Simulation summary

We ran LDA on Al_In in chalcopyrite CuInTe2 (1 in 8) (remark: doubtful: it includes the strain energy of another functional's geometry) and found that its ΔE_sub is -0.36 eV.
When Sb_As in IrAs3 (#204) (1 in 24) is calculated with optB88-vdW (remark: doubtful: it includes the strain energy of another functional's geometry), the ΔE_sub is 0.49 eV.
We ran LDA on Ta_Ti (site 2 of 2) in Ti8GaC4 (#12) (1 in 16) (remark: doubtful: it includes the strain energy of another functional's geometry) and found that its ΔE_sub is 0.15 eV.
We ran HSE on Al_Zn in CdHg2ZnS4 (#160) (1 in 4) (remark: doubtful: it includes the strain energy of another functional's geometry) and found that its ΔE_sub is 0.24 eV.
When Cd_Mg in MgLa2GeO6 (#148) (1 in 4) is calculated with r2SCAN+rVV10, the ΔE_sub is 4.63 eV.
When Cu_Ca (site 3 of 3) in breyite (CaSiO3) (1 in 6) is calculated with SOGGA, the ΔE_sub is 6.73 eV.
When Sb_Si in andalusite (Al2SiO5) (1 in 4) is calculated with r²SCAN, the ΔE_sub is 7.51 eV.
We ran WC on I substituting for Se in rock-salt SnSe (Fm-3m) (1 in 16) (remark: doubtful) and found that its ΔE_sub is 0.49 eV.
When Hf_La in LaAg2Al3 (#191) (1 in 9) is calculated with r²SCAN (remark: doubtful), the ΔE_sub is 2.39 eV.
We ran r2SCAN+rVV10 on Ga substituting for Bi (site 2 of 2) in Bi3Se4 (R-3m) (1 in 12) (remark: doubtful: it includes the strain energy of another functional's geometry) and found that its ΔE_sub is -0.52 eV.
When Cd_Ni in Ni2B (#140) (1 in 16) is calculated with rMS-RPBEl (remark: doubtful: it includes the strain energy of another functional's geometry), the ΔE_sub is 2.44 eV.
We ran GGA-PBEsol on Mo_In in InN (1 in 18) and found that its ΔE_sub is 0.65 eV.
When S_N (4-fold site) in Ba5TaN4F2 (#8) (1 in 12) is calculated with r2SCAN+rVV10+SOC (remark: doubtful: it includes the strain energy of another functional's geometry), the ΔE_sub is -0.50 eV.
When Ni_Cu (site 1 of 2) in Zr2PtPdCu2In2 (#115) (1 in 8) is calculated with r²SCAN, the ΔE_sub is -0.03 eV.
When O_P in AgCu5P (#123) (1 in 4) is calculated with r2SCAN+D3(BJ)-ATM, the ΔE_sub is 0.33 eV.
We ran BEEF-vdW on Mg_Ag (site 2 of 3) in Ag5Cu4 (#12) (1 in 20) (remark: doubtful: it includes the strain energy of another functional's geometry) and found that its ΔE_sub is -0.58 eV.
When Hf_Ta in TaRuPd2 (#123) (1 in 8) is calculated with r2SCAN+SOC, the ΔE_sub is -0.92 eV.
When Ge_Ga in Sc2AgGa (#123) (1 in 8) is calculated with PET-MAD-S 1.6 (machine-learned potential), the ΔE_sub is -0.16 eV.
When In substituting for Ga (site 2 of 4) in Ga7NAs6 (I-4m2) (1 in 14) is calculated with GGA-PBEsol, the ΔE_sub is 0.51 eV.
We ran HSE06+D3(BJ) on Cl_Se (site 2 of 4) in BiSb3Se4Te2 (#8) (1 in 12) (remark: doubtful: it includes the strain energy of another functional's geometry) and found that its ΔE_sub is 0.06 eV.
We ran HSE on Lu_Sn in gray tin (Sn) (1 in 32) (remark: doubtful) and found that its ΔE_sub is 0.95 eV.
When Tl substituting for Hg in Cu2HgGeSe2Te2 (C2) (1 in 4) is calculated with PET-OMAD-S (machine-learned potential), the ΔE_sub is 0.31 eV.
We ran GGA-PBEsol on Bi_Ti (site 3 of 3) in Ti3SiO8 (#6) (1 in 6) and found that its ΔE_sub is 7.79 eV.
We ran MACE-MPA-0 (machine-learned potential) on Si_Ga (next to 2 As and 2 P) in Ga3Al4PAs6 (#8) (1 in 6) and found that its ΔE_sub is 0.86 eV.
We ran r2SCAN+D3(BJ) on Zr_Hf (next to 6 Se) in Hf2SSe3 (#156) (1 in 8) and found that its ΔE_sub is -0.02 eV.
When B substituting for Al in YAlO3 (Pnma) (1 in 8) is calculated with r²SCAN, the ΔE_sub is 3.77 eV.
When Zn_Ir in A15 V3Ir (1 in 8) is calculated with r²SCAN, the ΔE_sub is 2.27 eV.
When Al_Zn in KLiZnO2 (#12) (1 in 6) is calculated with GGA-PBEsol, the ΔE_sub is -2.09 eV.
When S_As (site 1 of 5) in In7As5Sb2 (#8) (1 in 15) is calculated with r²SCAN (remark: doubtful), the ΔE_sub is -0.12 eV.
When Au substituting for Rh (site 1 of 3) in Sr2Rh4CuSb3 (C222) (1 in 12) is calculated with r²SCAN (remark: doubtful: it relaxed to a cell whose proportions differ from the given one's by over 8%), the ΔE_sub is 0.90 eV.
We ran SevenNet-0 (machine-learned potential) on B_C (next to 4 Hf and 2 Zr) in HfZr2C3 (#139) (1 in 15) and found that its ΔE_sub is 1.00 eV.
We ran LDA on Ge substituting for As (3-fold site) in MoNiAs (P-62m) (1 in 9) (remark: doubtful: it includes the strain energy of another functional's geometry) and found that its ΔE_sub is 0.00 eV.